Computed values

We ran PBEsol on CaSrBa2Te4 (I4/mmm) (remark: doubtful) and found that its electron effective mass m* is 0.35 m₀.
We ran HSE06 on TcKRb2O4 (I-4) and found that its electron effective mass m* is 1.53 m₀.
When Pb2SrO2I2 (C2/m) is calculated with rVV10, the electron effective mass m* is 0.43 m₀.
We ran PBEsol on RbPN2 (Fd-3m) and found that its electron effective mass m* is 0.44 m₀.
We ran rVV10 on Mo4Se5Te3 (P3m1) and found that its electron effective mass m* is 0.75 m₀.
When CaBaGe4Se10 (P1) is calculated with PBEsol (remark: doubtful), the electron effective mass m* is 0.48 m₀.
We ran HLE16 on GaLiNa2I4 (I4/mmm) and found that its electron effective mass m* is 0.41 m₀.
We ran r2SCAN+D4 on Au4K2Rb4BrCl (Imm2) and found that its electron effective mass m* is 0.38 m₀.
We ran HSE06 on AlIn4Sb5 (I-4) and found that its electron effective mass m* is 0.04 m₀.
When Al2GaBAs4 (P3m1) is calculated with PBEsol (remark: doubtful: the gap is so narrow that the bands may be inverted), the electron effective mass m* is 0.10 m₀.
We ran PBEsol+D3(BJ) on AgNa2PO4 (I-42m) and found that its electron effective mass m* is 0.46 m₀.
We ran LDA on AgCuLa2Mg2P4 (Cm) (remark: doubtful) and found that its electron effective mass m* is 0.49 m₀.
We ran HSE12s on RaAuOF (P4/nmm) and found that its electron effective mass m* is 0.51 m₀.
When Na2HgSnSeS3 (P1) is calculated with r²SCAN, the electron effective mass m* is 0.29 m₀.
When Zn4MgS5 (I-4m2) is calculated with r2SCAN+rVV10, the electron effective mass m* is 0.21 m₀.
When MgRb2GeO4 (I-4) is calculated with optPBE-vdW, the electron effective mass m* is 0.39 m₀.
We ran r²SCAN on Sr2Bi2O7 (Imma) and found that its electron effective mass m* is 0.30 m₀.
We ran r²SCAN on Al2ZnSe2S2 (P2) and found that its electron effective mass m* is 0.28 m₀.
When HgMg3SeTe3 (Amm2) is calculated with r²SCAN, the electron effective mass m* is 0.14 m₀.
When aluminium vanadate (AlVO4) (F-43m) is calculated with PBEsol, the electron effective mass m* is 3.31 m₀.
We ran r²SCAN on In2AlAg3Te6 (C2) and found that its electron effective mass m* is 0.08 m₀.
When Be4Si3CN8 (C2) is calculated with PBEsol, the electron effective mass m* is 0.65 m₀.
When CaCdBr2 (R-3m) is calculated with MS-PBEl (remark: doubtful: it relaxed to a cell whose proportions differ from the given one's by over 8%), the electron effective mass m* is 0.44 m₀.
We ran PBEsol on Be2SSe (I-42d) (remark: doubtful) and found that its electron effective mass m* is 0.35 m₀.
When ZnMgSiS4 (Imma) is calculated with PBEsol, the electron effective mass m* is 0.18 m₀.
We ran PBEsol on SnCsFBr2 (P2_1/m) and found that its electron effective mass m* is 0.48 m₀.
When Cu2RbSc3O6 (C2/m) is calculated with rSCAN, the electron effective mass m* is 0.66 m₀.
When Cd3MgTe2S2 (Fmm2) is calculated with HSEsol, the electron effective mass m* is 0.16 m₀.
When AlCd2PN4 (Pmn2_1) is calculated with r²SCAN, the electron effective mass m* is 0.29 m₀.
We ran HISS on Y4GaN5 (C2/m) and found that its electron effective mass m* is 0.32 m₀.
When H4MgCdO4 (P1) is calculated with LDA, the electron effective mass m* is 0.37 m₀.
When SnCdNaCsS4 (I-4) is calculated with LDA, the electron effective mass m* is 0.26 m₀.